Simulation summary

When migration of the K vacancy in orthorhombic dipotassium trisulfide (K2S3) (Cmc21, orthorhombic) (ion charge: 1, path: the easiest) is calculated with HSE06 on a learned potential's paths, the migration barrier is 0.27 eV.
When orthorhombic BaAu2GeS4(001) (C2221, orthorhombic) (top layer half a layer of Ba, then S, from the bulk band edges) is calculated with HSE06, the electron affinity is 2.36 eV.
We ran r²SCAN+rVV10 with HSE06 band edges on Si_P in triclinic NaP15 (P-1, triclinic) (site 2i at 0.34 0.69 0.93) (remark: further charges may be stable) and found that its zero phonon line (electron capture at charge 0) is 1.11 eV, its relaxation energy (electron capture at charge 0) is 0.26 eV, its mean phonon energy (electron capture at charge 0) is 26 meV, its lower bound on the Huang Rhys factor (electron capture at charge 0) is 10.2, its classical barrier to nonradiative capture (electron capture at charge 0) is 0.69 eV and its emission peak if radiative (electron capture at charge 0) is 0.85 eV.
When As in dilute solid solution in orthorhombic MnCoSi is calculated with r2SCAN (remark: it replaces Si; with a chemical potential of -0.52 eV for the replaced atom), the heat of solution from its element is 0.13 eV.